DFT results

A15 GaNb$_3$, cadmium at the gallium position, 1 of 8 replaced; DFT (PBEsol); substitution energy 1.38 eV
Ge3Si7 [Cm], Bi substituting for Ge (site 1 of 3), 1 in 9; SCAN (remark: doubtful: it includes the strain energy of another functional's geometry); substitution energy 1.77 eV
epsilon-FeSi-type nickel monosilicide, platinum at the nickel position, 1 of 16 replaced; optB88-vdW (remark: doubtful: it includes the strain energy of another functional's geometry); substitution energy 0.34 eV
alpha-trisilicon tetranitride, oxygen at the nitrogen position (site 4 of 4), 1 of 16 replaced; SevenNet-l3i5+D3(BJ) (machine-learned potential); substitution energy -0.98 eV
Al$_7$CuLa$_2$ [P4mm], silver at the copper position, 1 of 4 replaced; SevenNet-0 (machine-learned potential); substitution energy 0.27 eV
NbSi$_2$ (niobium disilicide) [P3$_1$12], molybdenum at the niobium position, 1 of 9 replaced; PET-OMat-S (machine-learned potential); substitution energy 0.29 eV
Al$_3$As$_4$Ga [P1], magnesium at the gallium position, 1 of 4 replaced; DFT (PBEsol); substitution energy 0.55 eV
Ag$_2$Ga$_2$Se$_3$Te [Fmm2], lead at the gallium position, 1 of 8 replaced; DFT (r2SCAN); substitution energy 1.05 eV
Li2PbTa2O7 [I4/mmm], Zn substituting for Li, 1 in 4; DFT (PBEsol); substitution energy 2.82 eV
Mn$_3$Se$_2$Te [P$\bar{3}$m1], chlorine at the tellurium position, 1 of 6 replaced; DFT (PBEsol) (remark: doubtful); substitution energy -0.66 eV
Pt$_4$SSe$_7$ [Pm], indium at the platinum position (site 3 of 3), 1 of 8 replaced; rev-vdW-DF2; substitution energy 0.00 eV
Ge$_3$Si [C2/m], phosphorus at the silicon position, (11$\bar{2}$0)-oriented, in-plane biaxial strain of +1%, 1 of 8 sites doped; SevenNet-l3i5 (machine-learned potential); substitution energy 0.06 eV
ThCr2Si2-type As$_2$BaPd$_2$, potassium at the barium position, 1 of 5 replaced; DFT (PBE); substitution energy 1.69 eV
TaSSe, As substituting for S in a sheet, 1 in 12; DFT (PBEsol); substitution energy 1.68 eV
Ge$_3$N$_8$Si$_3$ [P$\bar{6}$], oxygen at the nitrogen position (next to 3 Ge), 1 of 16 replaced; LAK (remark: doubtful: it includes the strain energy of another functional's geometry); substitution energy 0.09 eV
beta-plumbic oxide, fluorine at the oxygen position, 1 of 16 replaced; SevenNet-l3i5+D3(BJ) (machine-learned potential); substitution energy -2.06 eV